Relaxed structures from a DFT study of Ga on Al's site near the interface of amorphous Al2O3 on amorphous InGaZnO4

They can include metastable forms and reference structures, such as a clean host or a free molecule. Learned potentials proposed many of the starting structures, and made any amorphous part.

A periodic cell (Al51Ga21In20O158Zn20), relaxed in r2SCAN:
270
Lattice="11 0 0 0 11 0 0 0 25.6374" pbc="T T T"
Ga 8.372 3.678 0.099
O 7.617 9.46 0.235
O 0.356 10.017 0.246
O 9.716 4.967 0.287
In 2.6 3.917 0.439
O 5.765 7.161 0.645
Zn 6.959 0.222 0.679
Zn 3.563 0.563 0.667
O 5.836 3.195 1.135
Ga 5.743 5.264 1.069
In 3.64 7.484 1.056
In 9.481 9.149 1.054
In 0.166 6.189 1.199
O 1.484 7.833 1.166
O 3.901 5.355 1.352
Zn 10.826 3.047 1.536
O 3.108 2.209 1.631
O 8.906 2.796 1.647
O 3.413 9.844 1.576
O 0.335 1.1 1.719
Zn 1.533 9.746 1.838
O 0.944 4.461 2.228
O 5.887 0.291 2.369
O 9.646 7.445 2.518
O 8.825 10.593 2.492
Ga 5.853 2.13 2.565
O 6.501 5.557 2.85
Ga 10.385 0.369 3.079
O 4.339 7.716 3.082
Zn 8.43 6.023 3.27
Ga 2.864 2.049 3.418
Zn 8.828 2.941 3.546
O 0.401 9.754 3.467
In 4.309 9.907 3.47
O 1.084 6.732 3.654
O 7.164 2.102 3.871
O 4.625 2.697 3.873
Zn 5.027 4.705 3.943
Ga 10.774 7.994 3.939
Ga 1.381 4.878 3.976
O 2.903 0.364 4.107
Zn 2.892 7.141 4.243
In 7.4 10.929 4.158
O 9.351 4.605 4.302
O 1.711 3.018 4.426
In 5.991 7.349 4.367
O 10.106 1.508 4.5
O 6.03 9.411 4.5
O 3.245 5.219 4.555
Zn 1.612 10.212 5.02
O 7.889 6.899 5.072
O 2.96 8.846 5.115
Ga 5.726 2.428 5.498
O 6.182 4.246 5.544
O 8.78 10.077 5.517
Zn 0.131 2.967 5.658
O 10.636 8.09 5.734
O 0.865 4.926 5.881
O 6.596 0.9 5.967
In 8.286 4.949 6.049
O 5.031 6.841 6.173
In 2.804 4.031 6.352
In 9.762 0.584 6.511
O 4.143 2.319 6.579
In 8.694 8.261 6.65
Zn 0.285 6.533 6.737
O 0.819 10.753 6.712
O 9.677 2.689 7.01
In 3.83 8.307 6.951
Zn 2.722 0.94 7.105
O 1.472 2.533 7.182
O 4.118 10.403 7.319
Zn 5.622 5.401 7.399
O 9.408 6.288 7.416
O 1.722 7.694 7.608
In 6.337 10.823 7.683
O 7.03 8.816 7.817
O 7.39 4.438 7.857
Ga 0.797 9.311 7.895
O 3.972 4.502 8.023
O 8.428 0.425 8.17
In 8.061 2.554 8.541
Ga 4.39 2.717 8.553
O 10.09 9.02 8.578
O 6.051 1.876 8.655
In 0.233 3.064 8.803
O 3.302 1.176 9.119
Zn 8.53 5.512 9.068
O 4.16 8.333 9.061
Ga 3.848 10.227 9.23
O 5.891 6.122 9.284
O 1.92 9.771 9.351
O 10.923 1.106 9.481
Zn 2.231 7.6 9.586
O 9.432 3.806 9.659
In 6.277 8.152 9.666
O 5.67 10.394 9.818
O 1.685 3.89 10.014
In 9.332 10.958 10.039
Zn 1.614 0.532 10.104
Ga 9.971 7.897 10.11
O 8.3 7.073 10.23
O 4.525 3.414 10.382
Ga 4.673 5.279 10.355
O 0.468 6.912 10.362
Zn 6.072 1.276 10.563
O 8.028 1.528 10.601
O 3.18 6.403 10.768
Ga 2.871 2.993 11.197
O 9.758 9.363 11.279
In 1.195 5.318 11.598
O 2.165 1.383 11.694
In 9.178 2.853 11.74
O 3.377 9.358 11.817
O 5.422 5.922 12.025
Zn 7.511 6.281 11.973
Ga 4.212 7.504 11.971
O 5.888 8.478 11.954
O 5.192 1.217 12.244
O 10.953 3.666 12.26
O 8.102 4.536 12.389
Zn 4.995 10.32 12.388
O 2.834 4.224 12.534
O 10.105 1.041 12.721
Ga 0.924 1.247 13.033
Ga 9.795 8.931 13.082
O 8.298 7.749 13.2
Ga 2.284 9.116 13.315
Zn 4.344 4.885 13.437
O 0.542 8.268 13.397
O 3.251 7.351 13.503
O 0.589 5.604 13.631
Ga 5.923 2.026 13.686
O 7.78 2.173 13.744
Ga 6.688 8.431 13.764
O 1.514 10.737 13.911
O 5.868 3.83 14.019
Al 7.745 4.056 14.05
Al 0.064 3.986 14.056
O 6.247 10.186 14.058
O 0.984 2.496 14.328
Al 0.651 6.978 14.633
O 9.485 9.932 14.571
In 9.307 1.065 14.771
O 9.432 3.795 14.827
O 7.465 5.576 15.027
O 3.112 9.23 15.099
O 5.739 7.6 15.214
O 4.127 5.69 15.339
Al 3.645 7.503 15.32
O 5.319 1.441 15.374
O 10.204 7.23 15.588
O 1.974 6.771 15.735
Al 1.937 10.425 15.655
Al 6.187 10.92 15.666
O 3.068 3.393 15.828
Al 5.828 5.676 15.822
Al 8.647 6.479 16.041
Al 9.826 8.968 16.03
Al 1.399 2.51 16.077
O 0.662 4.26 16.066
Al 2.445 5.043 16.078
O 7.832 0.294 16.214
O 2.234 0.986 16.311
O 8.19 8.238 16.347
Al 4.591 2.749 16.41
O 0.452 9.657 16.382
O 10.528 1.868 16.451
Al 9.82 3.565 16.659
O 5.745 4.088 16.777
O 5.531 9.741 16.789
Al 6.515 8.208 16.923
O 8.076 2.789 17.222
O 8.931 5.133 17.183
O 3.965 7.654 17.278
O 6.656 6.377 17.36
Al 7.288 4.302 17.617
O 2.718 10.143 17.693
Al 7.905 1.136 17.771
O 2.518 5.205 17.849
Al 4.187 9.301 17.839
O 4.277 1.906 17.914
Al 2.617 1.034 18.145
O 1.532 2.577 18.062
Al 0.975 9.57 18.1
Al 2.745 6.868 18.33
O 10.308 3.505 18.506
O 6.488 0.518 18.642
O 1.377 7.928 18.562
O 10.203 9.087 18.606
Al 10.889 1.795 18.673
Al 1.17 4.297 18.66
O 6.763 8.487 18.7
O 0.873 0.211 18.839
O 9.329 0.813 18.761
O 0.124 5.727 18.928
Al 7.218 6.778 19.136
Al 9.464 5.032 19.239
O 7.48 4.701 19.331
O 8.95 6.814 19.334
Al 10.704 7.426 19.302
Al 5.09 1.476 19.448
O 4.566 9.32 19.617
Al 9.497 10.31 19.676
Al 6.399 9.942 19.783
O 3.333 0.842 19.886
O 3.497 6.729 19.927
O 1.911 4.237 20.343
O 5.973 6.369 20.335
O 5.934 2.776 20.419
O 0.465 1.94 20.473
O 8.005 10.165 20.51
Al 1 0.215 20.728
Al 4.873 7.748 20.725
Al 6.134 4.601 20.76
O 2.057 9.736 20.84
O 5.557 0.303 20.866
O 9.745 4.705 20.994
Al 2.977 5.474 21.046
O 0.108 7.465 21.026
Al 3.755 10.412 20.96
O 10.458 10.404 21.103
O 6.242 8.749 21.44
Al 1.318 3.025 21.524
O 4.405 4.577 21.626
Al 6.54 1.592 21.747
Al 1.671 8.169 21.778
Al 0.112 5.762 21.859
O 8.23 2.146 22.039
O 3.67 8.286 21.991
O 1.9 6.33 22.133
Al 7.63 9.578 22.134
Al 8.774 3.901 22.218
O 7.193 4.771 22.269
O 1.048 0.471 22.536
O 2.748 2.452 22.471
O 0.542 4.079 22.653
O 3.888 10.915 22.775
Al 4.186 3.367 22.9
Al 10.649 10.253 22.884
O 7.023 0.068 23.018
O 9.105 9.076 22.999
O 5.637 2.354 23.1
Al 2.51 0.881 23.303
O 10.059 6.02 23.26
O 0.809 8.876 23.292
O 5.118 6.438 23.577
Al 4.202 7.892 23.613
Al 8.639 1.588 23.737
Al 6.671 5.74 23.684
Al 5.376 10.793 23.742
Al 9.386 7.498 23.826
O 9.204 3.384 23.919
O 10.008 0.52 24.157
O 7.671 7.147 24.187
O 5.429 9.093 24.235
Ga 10.934 4.369 24.412
O 4.133 3.471 24.663
O 2.903 8.087 24.763
O 2.162 0.671 24.972
Al 5.722 2.577 25.008
Al 1.122 8.466 25.031
O 7.516 1.894 25.127
O 6.797 4.639 25.119
O 5.217 0.77 25.228
O 1.334 5.355 25.227
Al 6.623 8.193 25.188
O 0.546 2.736 25.343
O 10.336 7.765 25.308
Al 0.446 0.887 25.482

A periodic cell (Al51Ga21In20O158Zn20, charge -1, net moment 1 μB), relaxed in r2SCAN:
270
Lattice="11 0 0 0 11 0 0 0 25.6374" pbc="T T T"
O 7.591 9.489 0.2
O 0.294 9.925 0.224
Ga 8.306 3.768 0.313
In 2.592 3.93 0.522
O 5.713 7.19 0.645
Zn 6.981 0.261 0.702
Zn 3.571 0.531 0.687
Ga 5.702 5.301 1.08
O 9.001 5.337 1.086
In 3.583 7.514 1.082
O 1.402 7.742 1.134
In 9.425 9.093 1.051
O 5.852 3.222 1.165
In 10.977 6.16 1.213
O 3.852 5.387 1.316
O 9.078 2.667 1.599
O 3.351 9.804 1.586
O 0.406 0.964 1.744
O 3.109 2.187 1.655
Zn 10.98 2.892 1.675
Zn 1.471 9.655 1.849
O 0.947 4.464 2.182
O 5.819 0.287 2.334
O 8.787 10.614 2.436
O 9.647 7.551 2.535
Ga 5.79 2.118 2.573
O 6.406 5.546 2.857
Zn 8.453 5.818 2.956
Ga 10.361 0.297 3.095
O 4.298 7.69 3.089
Ga 2.844 2.021 3.453
Zn 8.85 2.879 3.514
O 0.397 9.728 3.498
In 4.272 9.87 3.492
O 1.044 6.713 3.682
O 7.16 2.087 3.813
O 4.594 2.686 3.895
Zn 4.992 4.699 3.984
Ga 1.332 4.869 3.982
Ga 10.73 7.981 3.985
In 7.376 10.922 4.132
O 2.902 0.349 4.151
O 9.369 4.556 4.245
Zn 2.869 7.115 4.276
In 6.038 7.317 4.303
O 1.618 2.999 4.359
O 6.032 9.382 4.449
O 10.096 1.474 4.479
O 3.201 5.186 4.566
O 7.941 6.89 4.998
Zn 1.599 10.186 5.048
O 2.955 8.828 5.13
Ga 5.707 2.427 5.512
O 6.177 4.231 5.529
O 8.776 10.06 5.461
Zn 0.121 2.957 5.67
O 10.663 8.126 5.785
O 6.562 0.884 5.932
O 0.847 4.917 5.899
In 8.295 4.98 5.967
O 5.051 6.822 6.127
In 2.789 4.072 6.408
In 9.763 0.551 6.485
O 4.13 2.346 6.594
In 8.661 8.241 6.596
O 0.827 10.758 6.739
Zn 0.283 6.535 6.763
In 3.87 8.291 6.948
O 9.706 2.648 7.02
Zn 2.723 0.938 7.103
O 1.487 2.541 7.184
O 4.127 10.4 7.321
Zn 5.656 5.396 7.37
O 9.401 6.303 7.399
O 1.738 7.68 7.624
In 6.331 10.828 7.673
O 7.419 4.436 7.798
O 7.022 8.82 7.794
Ga 0.802 9.294 7.898
O 8.415 0.421 8.135
O 4.001 4.524 8.059
In 8.074 2.559 8.512
O 6.058 1.879 8.642
Ga 4.395 2.716 8.561
O 10.104 9.046 8.629
In 0.233 3.063 8.801
Zn 8.521 5.523 9.031
O 3.303 1.182 9.121
O 4.183 8.325 9.063
Ga 3.852 10.223 9.23
O 5.935 6.117 9.266
O 1.935 9.77 9.357
O 10.91 1.143 9.574
Zn 2.246 7.603 9.589
O 9.426 3.819 9.652
In 6.306 8.155 9.656
O 5.664 10.401 9.842
O 1.696 3.893 10.013
In 9.328 10.914 9.984
Zn 1.616 0.532 10.105
Ga 9.986 7.899 10.142
O 8.316 7.068 10.242
Ga 4.687 5.281 10.308
O 4.544 3.412 10.393
O 0.49 6.922 10.394
Zn 6.094 1.286 10.556
O 8.046 1.512 10.587
O 3.199 6.396 10.763
Ga 2.883 2.996 11.192
O 9.771 9.367 11.313
In 1.215 5.321 11.599
O 2.179 1.389 11.701
In 9.199 2.848 11.698
O 3.39 9.35 11.813
O 5.44 5.919 12.003
Zn 7.529 6.266 11.96
Ga 4.229 7.5 11.961
O 5.901 8.478 11.969
O 5.206 1.222 12.244
O 10.964 3.671 12.253
Zn 5.025 10.321 12.339
O 8.127 4.524 12.399
O 2.836 4.217 12.546
O 10.113 1.073 12.77
Ga 0.936 1.266 13.033
Ga 9.803 8.932 13.105
O 8.313 7.735 13.229
Ga 2.298 9.116 13.306
Zn 4.363 4.891 13.406
O 0.557 8.274 13.423
O 3.269 7.351 13.502
Ga 5.924 2.033 13.687
O 0.605 5.602 13.655
O 7.776 2.175 13.783
Ga 6.699 8.435 13.758
O 1.535 10.749 13.898
O 5.873 3.84 14.024
Al 0.064 3.984 14.033
Al 7.759 4.046 14.053
O 6.27 10.191 14.057
O 0.995 2.511 14.344
Al 0.664 6.982 14.65
O 9.5 9.929 14.602
In 9.314 1.063 14.778
O 9.453 3.798 14.84
O 7.482 5.568 15.038
O 3.129 9.237 15.098
O 5.748 7.603 15.216
O 4.135 5.696 15.336
Al 3.662 7.511 15.312
O 5.323 1.444 15.38
O 10.226 7.235 15.622
Al 1.956 10.442 15.629
O 1.992 6.782 15.748
Al 6.2 10.926 15.658
O 3.083 3.4 15.834
Al 5.837 5.68 15.81
Al 8.659 6.489 16.039
Al 1.421 2.52 16.085
O 0.681 4.264 16.123
Al 2.469 5.052 16.077
Al 9.844 8.975 16.07
O 7.838 0.304 16.223
O 2.26 0.993 16.31
Al 4.606 2.755 16.41
O 8.198 8.239 16.358
O 0.488 9.667 16.368
O 10.545 1.867 16.482
Al 9.841 3.576 16.659
O 5.751 4.096 16.773
O 5.545 9.751 16.787
Al 6.52 8.213 16.92
O 8.083 2.807 17.235
O 8.94 5.144 17.19
O 3.978 7.669 17.288
O 6.653 6.385 17.358
Al 7.288 4.321 17.612
O 2.749 10.167 17.715
Al 7.906 1.151 17.771
Al 4.21 9.314 17.846
O 4.304 1.933 17.931
O 2.544 5.216 17.851
Al 2.645 1.052 18.146
O 1.553 2.577 18.061
Al 1.005 9.588 18.077
Al 2.748 6.882 18.323
O 10.327 3.515 18.496
O 10.195 9.103 18.547
O 6.493 0.534 18.645
Al 10.892 1.79 18.626
Al 1.164 4.31 18.611
O 1.383 7.949 18.553
O 6.747 8.5 18.705
O 0.875 0.208 18.827
O 9.327 0.817 18.758
O 0.129 5.752 18.889
Al 7.207 6.785 19.134
Al 9.462 5.053 19.191
O 7.468 4.744 19.321
O 8.947 6.842 19.303
Al 10.7 7.445 19.259
Al 5.126 1.515 19.472
O 4.564 9.35 19.634
Al 9.49 10.305 19.655
Al 6.392 9.968 19.788
O 3.339 0.896 19.898
O 3.471 6.749 19.938
O 1.901 4.24 20.316
O 5.958 6.393 20.344
O 0.453 1.92 20.439
O 5.996 2.805 20.45
O 8.003 10.17 20.508
Al 0.985 0.207 20.713
Al 4.854 7.767 20.742
Al 6.16 4.627 20.781
O 2.073 9.759 20.841
O 5.575 0.353 20.875
O 9.742 4.736 20.924
Al 3.764 10.473 20.949
Al 2.956 5.478 21.04
O 0.102 7.496 20.989
O 10.453 10.381 21.086
Al 1.321 3.003 21.451
O 6.213 8.778 21.457
O 4.383 4.577 21.625
Al 6.602 1.659 21.817
Al 0.047 5.799 21.783
Al 1.667 8.179 21.767
O 3.624 8.252 22.006
O 1.826 6.29 22.128
Al 7.601 9.617 22.139
O 8.271 2.333 22.235
O 7.191 4.856 22.297
Al 8.873 4.191 22.376
O 1.022 0.477 22.528
O 2.697 2.476 22.503
O 0.425 4.008 22.561
O 3.878 10.941 22.758
Al 4.154 3.385 22.921
Al 10.625 10.255 22.876
O 6.99 0.103 23.002
O 9.073 9.091 22.995
O 5.618 2.407 23.121
O 9.801 5.956 23.084
Al 2.485 0.87 23.311
O 0.778 8.863 23.27
O 5.035 6.434 23.586
Al 4.155 7.904 23.633
Al 6.591 5.762 23.709
Al 5.358 10.827 23.748
Al 9.293 7.473 23.77
Al 8.71 1.731 23.868
O 10.023 0.56 24.184
O 9.279 3.548 24.186
O 7.59 7.173 24.184
O 5.37 9.12 24.242
Ga 0.128 4.018 24.338
O 4.071 3.48 24.686
O 2.839 8.047 24.761
O 2.164 0.55 24.969
Al 5.719 2.636 25.023
Al 1.057 8.397 25.014
O 6.707 4.618 25.099
O 5.202 0.811 25.224
O 7.507 1.946 25.174
O 1.098 5.251 25.24
O 10.282 7.671 25.23
Al 6.571 8.228 25.201
O 0.646 2.603 25.402
Al 0.462 0.757 25.517

A periodic cell (Al51Ga21In20O158Zn20), relaxed in r2SCAN:
270
Lattice="11 0 0 0 11 0 0 0 25.6374" pbc="T T T"
O 7.586 9.481 0.224
O 0.289 9.921 0.247
Ga 8.309 3.756 0.317
In 2.597 3.927 0.525
Zn 6.95 0.251 0.683
Zn 3.563 0.527 0.682
O 5.719 7.19 0.669
Ga 5.706 5.301 1.087
O 9.005 5.324 1.1
In 3.587 7.507 1.086
O 1.404 7.735 1.148
In 9.422 9.088 1.06
O 5.857 3.22 1.18
In 10.976 6.155 1.206
O 3.856 5.38 1.338
O 9.079 2.659 1.615
O 3.355 9.805 1.599
O 3.111 2.182 1.661
Zn 10.981 2.891 1.674
O 0.413 0.965 1.759
Zn 1.476 9.65 1.854
O 0.939 4.463 2.199
O 5.83 0.277 2.35
O 9.65 7.542 2.547
O 8.805 10.591 2.477
Ga 5.802 2.108 2.579
O 6.41 5.549 2.873
Zn 8.459 5.805 2.958
Ga 10.375 0.294 3.108
O 4.307 7.689 3.098
Ga 2.853 2.013 3.455
Zn 8.853 2.871 3.521
O 0.41 9.722 3.511
In 4.285 9.869 3.494
O 1.054 6.71 3.707
O 7.165 2.076 3.829
O 4.603 2.677 3.901
Zn 4.995 4.689 3.981
Ga 1.343 4.865 3.988
Ga 10.739 7.978 3.988
In 7.388 10.913 4.143
O 2.916 0.345 4.166
O 9.355 4.547 4.265
Zn 2.88 7.111 4.278
In 6.043 7.315 4.306
O 1.638 2.995 4.375
O 10.106 1.463 4.501
O 6.037 9.38 4.467
O 3.209 5.181 4.573
O 7.937 6.894 5.021
O 2.965 8.822 5.137
Zn 1.612 10.18 5.051
Ga 5.718 2.416 5.515
O 6.177 4.224 5.537
O 8.776 10.058 5.495
Zn 0.124 2.944 5.672
O 10.661 8.117 5.788
O 0.85 4.902 5.905
O 6.588 0.884 5.951
In 8.281 4.985 5.975
O 5.058 6.817 6.13
In 2.792 4.041 6.393
In 9.77 0.542 6.511
O 4.14 2.324 6.594
In 8.673 8.236 6.617
O 0.828 10.743 6.736
Zn 0.287 6.525 6.754
In 3.879 8.284 6.949
O 9.714 2.63 7.035
Zn 2.735 0.924 7.109
O 1.491 2.52 7.185
O 4.137 10.389 7.319
Zn 5.648 5.385 7.377
O 9.406 6.291 7.402
O 1.743 7.672 7.617
In 6.345 10.817 7.681
O 7.424 4.428 7.804
O 7.028 8.805 7.803
Ga 0.806 9.283 7.897
O 3.994 4.507 8.04
O 8.426 0.409 8.163
In 8.077 2.552 8.523
O 6.065 1.877 8.649
Ga 4.4 2.709 8.562
O 10.105 9.032 8.612
In 0.239 3.045 8.806
Zn 8.529 5.511 9.04
O 3.318 1.163 9.121
O 4.188 8.316 9.058
Ga 3.864 10.211 9.23
O 5.925 6.106 9.266
O 1.941 9.755 9.349
O 10.937 1.104 9.522
Zn 2.244 7.591 9.585
O 9.434 3.807 9.653
In 6.301 8.141 9.663
O 5.687 10.387 9.817
O 1.688 3.895 10.009
In 9.344 10.937 10.022
Zn 1.635 0.513 10.11
Ga 9.98 7.897 10.132
O 8.31 7.067 10.23
Ga 4.686 5.28 10.329
O 4.532 3.413 10.386
O 0.478 6.914 10.376
Zn 6.095 1.268 10.558
O 8.047 1.518 10.591
O 3.196 6.398 10.762
Ga 2.875 3.002 11.195
O 9.755 9.363 11.3
In 1.197 5.319 11.601
O 2.174 1.393 11.692
In 9.187 2.851 11.728
O 3.39 9.359 11.806
O 5.435 5.923 12.008
Zn 7.526 6.28 11.971
Ga 4.226 7.504 11.962
O 5.901 8.478 11.954
O 5.206 1.219 12.236
O 10.962 3.662 12.262
O 8.122 4.538 12.393
Zn 5.008 10.321 12.378
O 2.832 4.229 12.54
O 10.108 1.049 12.736
Ga 0.928 1.263 13.025
Ga 9.801 8.943 13.104
O 8.309 7.75 13.215
Ga 2.294 9.118 13.304
Zn 4.354 4.893 13.421
O 0.55 8.278 13.406
O 3.263 7.359 13.495
O 0.579 5.614 13.638
Ga 5.927 2.035 13.679
O 7.782 2.179 13.748
Ga 6.697 8.438 13.762
O 1.533 10.75 13.89
O 5.874 3.84 14.011
Al 7.752 4.058 14.049
Al 0.067 3.99 14.055
O 6.258 10.193 14.054
O 0.983 2.498 14.337
Al 0.652 6.988 14.641
O 9.496 9.938 14.598
In 9.312 1.071 14.772
O 9.438 3.791 14.835
O 7.476 5.582 15.029
O 3.129 9.244 15.09
O 5.743 7.611 15.212
O 4.133 5.703 15.332
Al 3.655 7.517 15.313
O 5.321 1.451 15.369
O 10.217 7.244 15.614
Al 1.956 10.447 15.627
O 1.984 6.785 15.732
Al 6.191 10.932 15.659
O 3.079 3.406 15.824
Al 5.834 5.693 15.813
Al 8.651 6.497 16.043
Al 1.418 2.522 16.077
O 0.673 4.269 16.073
Al 2.46 5.057 16.071
Al 9.84 8.984 16.071
O 7.832 0.315 16.214
O 2.26 0.999 16.305
Al 4.602 2.763 16.405
O 8.192 8.251 16.353
O 0.486 9.672 16.362
O 10.539 1.871 16.475
Al 9.826 3.574 16.658
O 5.75 4.104 16.765
O 5.539 9.756 16.788
Al 6.518 8.223 16.925
O 8.079 2.809 17.236
O 8.935 5.146 17.186
O 3.97 7.672 17.286
O 6.653 6.395 17.356
Al 7.283 4.324 17.614
O 2.746 10.171 17.709
Al 7.903 1.153 17.769
O 2.527 5.22 17.844
Al 4.205 9.316 17.849
O 4.304 1.94 17.926
Al 2.644 1.058 18.142
O 1.548 2.585 18.052
Al 1.001 9.592 18.073
Al 2.742 6.883 18.326
O 10.326 3.521 18.491
O 10.191 9.107 18.541
O 6.491 0.537 18.646
Al 10.89 1.793 18.627
Al 1.165 4.31 18.63
O 1.379 7.954 18.554
O 6.742 8.505 18.709
O 0.875 0.211 18.826
O 9.325 0.819 18.756
O 0.13 5.753 18.903
Al 7.205 6.79 19.137
Al 9.459 5.057 19.194
O 7.464 4.751 19.321
O 8.946 6.846 19.3
Al 10.699 7.45 19.262
Al 5.125 1.523 19.47
O 4.559 9.354 19.637
Al 9.486 10.307 19.654
Al 6.389 9.974 19.791
O 3.34 0.904 19.893
O 3.469 6.747 19.938
O 1.908 4.236 20.324
O 0.454 1.922 20.437
O 5.959 6.399 20.352
O 5.993 2.812 20.455
O 8.001 10.172 20.511
Al 0.981 0.207 20.713
Al 4.85 7.771 20.744
Al 6.16 4.634 20.788
O 5.574 0.361 20.879
O 9.736 4.741 20.928
O 2.075 9.765 20.851
Al 3.764 10.486 20.946
Al 2.956 5.481 21.048
O 0.098 7.504 20.995
O 10.451 10.379 21.086
Al 1.321 2.999 21.457
O 6.205 8.786 21.466
O 4.384 4.586 21.641
Al 6.6 1.664 21.819
Al 0.041 5.802 21.784
Al 1.666 8.18 21.771
O 3.619 8.236 22.015
O 1.817 6.287 22.132
Al 7.6 9.618 22.141
O 8.271 2.334 22.242
O 7.192 4.855 22.306
Al 8.874 4.186 22.379
O 1.013 0.482 22.53
O 2.695 2.476 22.516
O 0.414 3.999 22.562
O 3.875 10.94 22.761
Al 4.153 3.386 22.927
Al 10.622 10.253 22.876
O 6.994 0.105 23.011
O 9.071 9.09 23.002
O 5.618 2.406 23.131
O 9.806 5.954 23.096
Al 2.479 0.864 23.312
O 0.777 8.865 23.281
O 5.039 6.436 23.625
Al 4.154 7.904 23.642
Al 6.595 5.759 23.72
Al 5.356 10.826 23.745
Al 9.294 7.473 23.774
Al 8.704 1.721 23.871
O 10.021 0.554 24.197
O 9.278 3.542 24.2
O 7.594 7.168 24.2
Ga 0.129 4.011 24.338
O 5.369 9.122 24.255
O 4.074 3.479 24.697
O 2.84 8.05 24.775
O 2.157 0.537 24.972
Al 5.721 2.639 25.028
Al 1.057 8.398 25.021
O 6.71 4.614 25.114
O 5.201 0.808 25.231
O 7.505 1.943 25.185
O 1.102 5.24 25.25
O 10.281 7.669 25.243
Al 6.568 8.222 25.208
O 0.649 2.599 25.412
Al 0.457 0.752 25.522
